Within HISS, O interstitial close to the Si(110)/SiO2 interface (0.3 Å into Si, measured from interface 1, 3 Si bonds (q = +2), 2 Si bonds (q = 0)) (remark: one site in one model; shallow levels aren't counted) is found to have a stable charge across the gap of Si of 0.00 e.

a freestanding (011)-oriented HfO2 thin film 8 cation layers thick, cut from the ferroelectric orthorhombic Pca2_1 phase (polar direction c, strained -3% along both in-plane directions, compensating ions added per 35 Å² cell: 1 OH⁻ on the positive side, 1 H⁺ on the negative side) was studied in r²SCAN+rVV10 (remark: not checked against measurements; it may have no barrier to the lower form; only metastable), where its change from the bulk in the spacing between cation layers 1 and 2 (counted from the polarization's positive face) equals -20.7 %, its change from the bulk in the spacing between cation layers 2 and 3 (counted from the polarization's positive face) equals 9.4 %, its change from the bulk in the spacing between cation layers 3 and 4 (counted from the polarization's positive face) equals -2.4 %, its change from the bulk in the spacing between cation layers 4 and 5 (counted from the polarization's positive face) equals 1.5 %, its change from the bulk in the spacing between cation layers 5 and 6 (counted from the polarization's positive face) equals -1.4 % and its change from the bulk in the spacing between cation layers 6 and 7 (counted from the polarization's positive face) equals 3.4 %.

The initial uptake of bis(cyclopentadienyl)dihydridomolybdenum after the inhibitor (dimethylamino)trimethylsilane (100 Pa; a full layer wherever it stays) on uncovered W(110) vs. NH2/NH-terminated amorphous Si3N4 (4.3 and 4.3 per nm² respectively) (at 10 Pa precursor) was studied in transition-state theory on rev-vdW-DF2//r²SCAN+rVV10 (no better than guessing on published processes) (remark: this method missed its lab check on sticking probabilities; first steps on ideal surfaces, not a film's selectivity; one patch of a glass that a learned potential made; the slab has a lower form; this approach missed its lab check on selectivity; uptake on W(110) is rough), where its log10 of the uptake rate on W(110) over that on Si3N4 (150 °C) equals 8.4, its log10 of the uptake rate on W(110) over that on Si3N4 (250 °C) equals 6.9 and its log10 of the uptake rate on W(110) over that on Si3N4 (350 °C) equals 5.9.

Within HSE06 ΔSCF on r²SCAN+rVV10 geometries, a Si atom (in C2H6ClSi; bonded to 2 C and Cl, and to O of the surface) of reacted SiMe2Cl2 (split into C2H6ClSi (on O) and Cl (with no bond to the surface)) on a-Al2O3 with OH coverage of 7.2 nm⁻² (surface coverage 0.90 nm⁻²) (remark: not checked against measurements; one small patch, and a learned potential made the glass; the surface is metastable, as it has a lower form; other products may be lower) is found to have a core-level Si 2p3/2 binding-energy shift (relative to Si bonded to 2 C and 2 Cl in gaseous SiMe2Cl2) of -0.85 eV.